DFT results

Calculations on PdPtTe₂(112̄0) surface in P3̄m1 (10.5 Å film) with DFT (PBEsol) yield a theoretical band gap of 0.00 eV.

With r2SCAN+SOC, we obtain for PtPb₄(101) surface in P4/nbm (8.9 Å film) (remark: doubtful: it includes the strain energy of another functional's geometry) an E_surf of 0.43 J/m^2.